HSE06 hybrid DFT gives BiAl7Ge8O28 [P1] a magnetization M of 0.0 μB per atom.
HSE06 hybrid DFT predicts that barium lutetium tantalate [Fm-3m] has a magnetization M of 0.0 μB per atom.
r2SCAN+rVV10 predicts that NdK2Br5 [Pnma] (remark: 4f moments left out) has a magnetization M of 0.0 μB per atom.
r2SCAN meta-GGA gives Li2ZnF4 [C2/m] a magnetization M of 0.0 μB per atom.
HSE06+D3 predicts that Al2SrTe4 [I422] has a magnetization M of 0.0 μB per atom.
r2SCAN meta-GGA gives Tb2NiAs2 [P63/mmc] (remark: 4f moments left out) a magnetization M of 0.0 μB per atom.
r2SCAN meta-GGA gives Cu6Pd12Mn [R-3] a magnetization M of 0.0 μB per atom.
r2SCAN meta-GGA predicts that Ga2Ta3 [P4132] has a magnetization M of 0.0 μB per atom.
r2SCAN meta-GGA predicts that PdNd2O4 [Cmce] (remark: 4f moments left out) has a magnetization M of 0.0 μB per atom.
r2SCAN meta-GGA gives YLiSi [P-62m] a magnetization M of 0.0 μB per atom.
r2SCAN meta-GGA gives double perovskite RuDySr2O6 (remark: 4f moments left out) a magnetization M of 0.0 μB per atom.
DFT (PBEsol) gives rock-salt lanthanum monosulphide [Fm-3m] a magnetization M of 0.0 μB per atom.
r2SCAN meta-GGA predicts that samarium digermanate [C2/m] (remark: 4f moments left out) has a magnetization M of 0.0 μB per atom.
r2SCAN meta-GGA predicts that RhAs3 [Im-3] has a magnetization M of 0.0 μB per atom.
r2SCAN meta-GGA gives ordered ScTe0.8Se0.2 [C2/m] a magnetization M of 0.0 μB per atom.
r2SCAN meta-GGA predicts that V8NH2 [C2/m] has a magnetization M of 0.0 μB per atom.
r2SCAN meta-GGA predicts that Rh3Sm [P63/mmc] (remark: 4f moments left out) has a magnetization M of 0.0 μB per atom.
r2SCAN meta-GGA gives Tc2MoHf [Fm-3m] a magnetization M of 0.0 μB per atom.
HSE06 hybrid DFT predicts that GePN3 [Cc] has a magnetization M of 0.0 μB per atom.
r2SCAN meta-GGA gives RuAc2O6 [P212121] a magnetization M of 0.0 μB per atom.
r2SCAN+rVV10 predicts that orthorhombic Cu2BaS2 has a magnetization M of 0.0 μB per atom.
r2SCAN meta-GGA gives In3Co2La7 [Cmmm] a magnetization M of 0.0 μB per atom.
r2SCAN+rVV10 predicts that W2As3 [C2/m] has a magnetization M of 0.0 μB per atom.
r2SCAN meta-GGA predicts that Ga5ZnIr6 [Immm] has a magnetization M of 0.0 μB per atom.
r2SCAN meta-GGA predicts that Cu2MnSe4 [Imma] has a magnetization M of 0.4 μB per atom.
r2SCAN+D4 predicts that Ge8Te7Se [R3m] has a magnetization M of 0.0 μB per atom.
r2SCAN+rVV10 predicts that HoH2Cl [R-3m] (remark: 4f moments left out) has a magnetization M of 0.0 μB per atom.
r2SCAN meta-GGA predicts that SnGa2CdO6 [R3] has a magnetization M of 0.0 μB per atom.
r2SCAN meta-GGA predicts that La3YO6 [Ia-3] has a magnetization M of 0.0 μB per atom.
r2SCAN meta-GGA gives SnVO2 [R-3m] (remark: the magnetic order is undecided) a magnetization M of 0.0 μB per atom.
r2SCAN meta-GGA predicts that Tb4SiSe3 [I4/mmm] (remark: 4f moments left out) has a magnetization M of 0.0 μB per atom.
r2SCAN meta-GGA predicts that NaY2NS2 [P-3m1] has a magnetization M of 0.0 μB per atom.